- amorphous multicomponent oxide with In, Ga and Zn cations in a mole ratio of 4:1:1, In atom (bonded to 4 O at 2.02 to 2.12 Å), melt-quench model no. 1, without defects: LAK on r2SCAN geometries (remark: such values missed their lab check, which had only other elements; a learned potential made the glass) ¹¹⁵In quadrupolar coupling constant C_Q 208 MHz